First-principles data

Mg3Al2Se6 (space group R3) | diffusion Monte Carlo on cohesion (with LDA's fixed nodes, against r²SCAN+rVV10) | diffusion Monte Carlo correction to the cohesive energy -0.12 eV atom⁻¹
sulfohalite (Na6(SO4)2ClF) | diffusion Monte Carlo on cohesion (with LDA's fixed nodes, against r²SCAN) | diffusion Monte Carlo correction to the cohesive energy -0.05 eV atom⁻¹
Sr3Al2As4 (space group C2/c, No. 15) | diffusion Monte Carlo on cohesion (with LDA's fixed nodes, against r²SCAN+rVV10) | diffusion Monte Carlo correction to the cohesive energy -0.22 eV atom⁻¹
KBa4B3N6 (space group Im-3m, No. 229) | diffusion Monte Carlo on cohesion (with LDA's fixed nodes, against r²SCAN) | diffusion Monte Carlo correction to the cohesive energy -0.14 eV atom⁻¹
beta-Si3N4 (space group P63/m, No. 176) | diffusion Monte Carlo on cohesion (with LDA's fixed nodes, against r²SCAN) | diffusion Monte Carlo correction to the cohesive energy 0.08 eV atom⁻¹
Cs3SbS3 (space group P213, No. 198) | diffusion Monte Carlo on cohesion (with LDA's fixed nodes, against r²SCAN+rVV10) | diffusion Monte Carlo correction to the cohesive energy -0.08 eV atom⁻¹
Rb7O3F (space group Cmcm) | diffusion Monte Carlo on cohesion (with LDA's fixed nodes, against r²SCAN) | diffusion Monte Carlo correction to the cohesive energy 0.06 eV atom⁻¹
Sr2BeO3 (space group C2/c, No. 15) | diffusion Monte Carlo on cohesion (with LDA's fixed nodes, against r²SCAN) | diffusion Monte Carlo correction to the cohesive energy -0.12 eV atom⁻¹
NaCaAsO4 (space group Pnma, No. 62) | diffusion Monte Carlo on cohesion (with LDA's fixed nodes, against r²SCAN) | diffusion Monte Carlo correction to the cohesive energy -0.02 eV atom⁻¹
LiBaPO4 (space group P63) | diffusion Monte Carlo on cohesion (with LDA's fixed nodes, against r²SCAN) | diffusion Monte Carlo correction to the cohesive energy 0.00 eV atom⁻¹
CsHS2O7 (space group P-1, No. 2) | diffusion Monte Carlo on cohesion (with LDA's fixed nodes, against r²SCAN+rVV10) | diffusion Monte Carlo correction to the cohesive energy -0.18 eV atom⁻¹
Ba2MgTe3 (space group Pnma, No. 62) | diffusion Monte Carlo on cohesion (with LDA's fixed nodes, against r²SCAN) | diffusion Monte Carlo correction to the cohesive energy 0.05 eV atom⁻¹
CsPOS2 (space group Immm, No. 71) | diffusion Monte Carlo on cohesion (with LDA's fixed nodes, against r²SCAN+rVV10) | diffusion Monte Carlo correction to the cohesive energy -0.13 eV atom⁻¹
MgAl2Te4 (space group I-4, No. 82) | diffusion Monte Carlo on cohesion (with LDA's fixed nodes, against r²SCAN+rVV10) | diffusion Monte Carlo correction to the cohesive energy -0.07 eV atom⁻¹
MgTe2O5 (space group Pbcn) | diffusion Monte Carlo on cohesion (with LDA's fixed nodes, against r²SCAN+rVV10) | diffusion Monte Carlo correction to the cohesive energy -0.31 eV atom⁻¹